Simulation summary

Crystal	Space group	System	Method	Remark	Result
TiAlN2	I4_1/amd	boron trapped by the titanium vacancy, B coordinated to 3 N, one Al atom shifted from its own site onto the Ti sublattice	r²SCAN	rough, from a coarse k-mesh	Ω_rel -1.4 Å^3
3C-SiC	F-43m	Al on Si's site next to Al on Si's site, in its lowest form at each charge	r²SCAN	not checked against measurements	relaxation volume of the defect with charge -1, electron chemical potential at the VBM 7.3 Å^3; relaxation volume of the defect with charge -1, electron chemical potential at the CBM 7.8 Å^3; min. slope of formation energy vs. (001) biaxial tensile strain across orientational variants of the defect, q = -1, EF = VBM -165 meV/%; largest (most positive) strain derivative of the formation energy among defect orientations, (001) biaxial tension, charge state -1, Fermi level at the valence band maximum -90 meV/%; dE_f/dε for uniaxial stress ∥ [110] (ε > 0 in tension, q = -1, EF = E_VBM, min. over orientations) -94 meV/%; strain coefficient of the formation energy (tension positive) for uniaxial loading along [110] with free lateral relaxation, most positive over orientations, charge -1, Fermi level at EV -2 meV/%
quartz (SiO2)	P3_221	defect pair of sulfur incorporated on the oxygen sublattice and sulfur incorporated on the oxygen sublattice (S_O–S_O), charge-state-specific ground-state geometry	DD-r²SCAN	not checked against measurements	relaxation volume of the defect with charge +1, electron chemical potential at the VBM 29.1 Å^3; relaxation volume of the defect with charge +1, electron chemical potential at the CBM 49.8 Å^3
HfO2	Pca2_1	defect pair of titanium incorporated on the hafnium sublattice and magnesium incorporated on the hafnium sublattice (Ti_Hf–Mg_Hf), charge-state-specific ground-state geometry	DD-r²SCAN	the pair may not be bound; not checked against measurements	relaxation volume of the defect with charge -3, electron chemical potential at the VBM 3.5 Å^3; relaxation volume of the defect with charge -3, electron chemical potential at the CBM -1.9 Å^3
GaAs	-	defect pair of a vacant arsenic site and tin incorporated on the gallium sublattice (Va_As–Sn_Ga), charge-state-specific ground-state geometry	r²SCAN	-	relaxation volume of the defect with charge +2, electron chemical potential at the VBM 10.2 Å^3; relaxation volume of the defect with charge +2, electron chemical potential at the CBM 45.7 Å^3; gradient of formation energy against tensile biaxial strain, (001) plane, charge +2, p-type limit (EF at VBM) -53 meV/%; dE_f/dε for uniaxial stress ∥ [110] (ε > 0 in tension, q = +2, EF = E_VBM, min. over orientations) -38 meV/%; strain coefficient of the formation energy (tension positive) for uniaxial loading along [110] with free lateral relaxation, most positive over orientations, charge +2, Fermi level at EV -14 meV/%
InP	-	rhenium incorporated on the indium sublattice (Re_In), charge-state-specific ground-state geometry	r²SCAN	-	relaxation volume of the defect with charge +1, electron chemical potential at the VBM -11.5 Å^3; relaxation volume of the defect with charge +1, electron chemical potential at the CBM 2.2 Å^3; gradient of formation energy against tensile biaxial strain, (001) plane, charge +1, p-type limit (EF at VBM) 44 meV/%; strain sensitivity of the charged-state formation energy at the VBM, q = +1, uniaxial tensile stress along [110], signed per unit tensile strain 22 meV/%
ZnO	-	defect pair of sodium incorporated on the zinc sublattice and silver incorporated on the zinc sublattice (Na_Zn–Ag_Zn), charge-state-specific ground-state geometry	DD-r²SCAN	the pair may not be bound; not checked against measurements	relaxation volume of the defect with charge -2, electron chemical potential at the VBM 11.5 Å^3; relaxation volume of the defect with charge -2, electron chemical potential at the CBM 6.5 Å^3; gradient of formation energy against tensile biaxial strain, (001) plane, charge -2, p-type limit (EF at VBM) -132 meV/%; strain sensitivity of the charged-state formation energy at the VBM, q = -2, uniaxial tensile stress along [100], signed per unit tensile strain -36 meV/%
MgO	-	chromium in an interstitial position (Cr_i), in the lowest-lying minimum on its diffusion path	r²SCAN	not checked against measurements	relaxation volume of the defect with charge +1, electron chemical potential at the VBM 28.3 Å^3; relaxation volume of the defect with charge +1, electron chemical potential at the CBM 38.1 Å^3
Ge	-	nickel substitutional (Ni_Ge), charge-state-specific ground-state geometry	r²SCAN	the spin is unsure	relaxation volume of the defect with charge -1, electron chemical potential at the VBM -7.9 Å^3; relaxation volume of the defect with charge -1, electron chemical potential at the CBM -15.4 Å^3; min. slope of formation energy vs. (001) biaxial tensile strain across orientational variants of the defect, q = -1, EF = VBM -46 meV/%; largest (most positive) strain derivative of the formation energy among defect orientations, (001) biaxial tension, charge state -1, Fermi level at the valence band maximum 92 meV/%; dE_f/dε for uniaxial stress ∥ [110] (ε > 0 in tension, q = -1, EF = E_VBM, min. over orientations) -60 meV/%; strain coefficient of the formation energy (tension positive) for uniaxial loading along [110] with free lateral relaxation, most positive over orientations, charge -1, Fermi level at EV 45 meV/%
α-Al2O3	R-3c	interstitial Rh, in its lowest form at each charge	DD-r²SCAN	not checked against measurements	relaxation volume of the defect with charge +1, electron chemical potential at the VBM 16.5 Å^3; relaxation volume of the defect with charge +1, electron chemical potential at the CBM 24.5 Å^3
GaP	-	defect pair of zinc incorporated on the gallium sublattice and oxygen incorporated on the phosphorus sublattice (Zn_Ga–O_P), charge-state-specific ground-state geometry	HSE	the pair may not be bound; not checked against measurements	relaxation volume of the defect with charge -2, electron chemical potential at the VBM -13.9 Å^3; relaxation volume of the defect with charge -2, electron chemical potential at the CBM -7.6 Å^3; min. slope of formation energy vs. (001) biaxial tensile strain across orientational variants of the defect, q = -2, EF = VBM 35 meV/%; largest (most positive) strain derivative of the formation energy among defect orientations, (001) biaxial tension, charge state -2, Fermi level at the valence band maximum 171 meV/%; dE_f/dε for uniaxial stress ∥ [110] (ε > 0 in tension, q = -2, EF = E_VBM, min. over orientations) -49 meV/%; strain coefficient of the formation energy (tension positive) for uniaxial loading along [110] with free lateral relaxation, most positive over orientations, charge -2, Fermi level at EV 86 meV/%
BN	F-43m	defect pair of magnesium incorporated on the boron sublattice and carbon incorporated on the boron sublattice (Mg_B–C_B), charge-state-specific ground-state geometry	DD-r²SCAN	not checked against measurements	Ω_rel at q = 0 8.4 Å^3; lower bound over defect orientations of the formation energy change per unit tensile biaxial strain in the (001) plane, defect charge 0 -367 meV/%; biaxial strain coefficient of the defect formation energy ((001) plane, tensile positive), highest value over all orientations, charge state 0 -325 meV/%; lowest slope of formation energy vs. tensile strain among defect orientations, uniaxial stress along [110], charge 0 -203 meV/%; strain derivative of the defect formation energy for uniaxial stress along [110] (tensile strain positive), charge state 0, maximum over defect orientations -158 meV/%
monoclinic ZrO2	P21/c	interstitial Ag, in the lowest form on its migration path	GGA-PBEsol	a rival form or path lies close; not checked against measurements	relaxation volume of the defect with charge +2, electron chemical potential at the VBM 11.3 Å^3; relaxation volume of the defect with charge +2, electron chemical potential at the CBM 13.2 Å^3
Zr3Al	Pm-3m	defect pair of a vacant aluminum site and nitrogen in an interstitial position (Va_Al–N_i)	r²SCAN	probably only metastable against splitting into two defects	relaxation volume in a 216-site supercell 2.9 Å^3; shortest defect–Al distance 2.02 Å; d(N–vac) 2.36 Å; QTAIM charge of the N defect atom -2.07 e
Si	-	defect pair of oxygen in an interstitial position and a sulfur substitutional (O_i–S_Si), charge-state-specific ground-state geometry	r²SCAN	-	relaxation volume of the defect with charge +2, electron chemical potential at the VBM 11.2 Å^3; relaxation volume of the defect with charge +2, electron chemical potential at the CBM 5.5 Å^3; min. slope of formation energy vs. (001) biaxial tensile strain across orientational variants of the defect, q = +2, EF = VBM -87 meV/%; largest (most positive) strain derivative of the formation energy among defect orientations, (001) biaxial tension, charge state +2, Fermi level at the valence band maximum -82 meV/%; dE_f/dε for uniaxial stress ∥ [110] (ε > 0 in tension, q = +2, EF = E_VBM, min. over orientations) -93 meV/%; strain coefficient of the formation energy (tension positive) for uniaxial loading along [110] with free lateral relaxation, most positive over orientations, charge +2, Fermi level at EV 11 meV/%
cassiterite (SnO2)	-	defect pair of zinc incorporated on the tin sublattice and nitrogen incorporated on the oxygen sublattice (Zn_Sn–N_O), charge-state-specific ground-state geometry	r²SCAN	not checked against measurements	Ω_rel at q = 0 2.9 Å^3